DFT results

Task: estimate the rev-vdW-DF2 result for the band of the C-C stretch of CH bonded to two C and Hf (mixed with the rock of CH3 bonded to N; the lower in wavenumber of 2 such; one mode per cell) at the reacting site before the step O-Hf(C5H5)(NMe2)2* → O-HfH(C5H5)(NMe2)* + MeN=CH2 (earlier: HfCp(NMe2)3 binds at O-H and loses NMe2 as HNMe2) on α-cristobalite SiO2(101) with 4.9 single silanols per nm² (1.6 nm² cell) (remark: not checked against measurements).
Answer: out-of-plane IR intensity per cell 0.6 km/mol